r²SCAN+rVV10 gives MnGeF4 (R-3m) (remark: doubtful) a reciprocal of the direction-averaged inverse hole effective mass of 3.487 m_e.
HSE06 gives Ba6SSe3Te2 (C2/m) a theoretical Eg of 2.50 eV.
MACE-MPA-0 (machine-learned potential) predicts that GaBiO4 (Cmmm) has a B0 of 150 GPa.
HSE06 predicts that beta-Zn2V2O7 (C2/m) (+5.4% shear deformation between [010] and [100]) (remark: doubtful: the cells may differ in a second way, such as a distortion that only some of them made, so their differences needn't come from the stated change) has a CBM effective mass of 1.50 m_e.
PBEsol gives W2In2C (P63/mmc) a density of states N(E) averaged over approximately EF ± 0.2 eV of 0.526 states/eV per atom.
rVV10 predicts that As2Sb2Te3 (R-3m) has a V/N of 30.4 Å³/atom.
r2SCAN gives Sr2Au6In (Fm-3m) (at 0.5 GPa) a V/N of 23.8 Å³/atom.
HSE06 predicts that Li2ZnGeO4 (I-42m) has a theoretical Eg of 4.91 eV.
HSE12s predicts that LiVPtZn (F-43m) has a V/N of 13.3 Å³/atom.
HSE06 predicts that IrAsS (Pmn21) has an optical absorption threshold at 10 per micron of 2.704 eV, a spectral reflectance at 589 nm of 35.82 %, a refractive index at 589 nm of 3.981, a k (589 nm) of 0.001, a refractive index at 193 nm of 2.153 and a k (193 nm) of 2.775.
vdW-DF3-opt2 gives Rb4PtAs2 (R-3m) (pressure: 1.5 GPa) a V/N of 36.1 Å³/atom.
HSE06 gives Al5Ga2P6As (R3m) (pressure: 4 GPa) a length of lattice vector a of 3.833 Å, a c of 65.71 Å, a ρ of 3.189 g cm⁻³, an average nearest-neighbor distance ⟨dNN⟩ of 2.340 Å, a minimum first-shell distance around As of 2.377 Å and a maximum distance from As to its first-shell neighbors of 2.415 Å.